formula; system; theory; remark; energy relative to Ab Bc stacking [meV per unit cell]
parallel bilayer of BN in Ab Ab stacking; at -2% biaxial strain, sites lettered from the bottom, anions in capitals; HSE06-D3(BJ) on r2SCAN+rVV10 geometries; "not checked against measurements; sensitive to the layer spacing, which this method didn't relax"; 21.12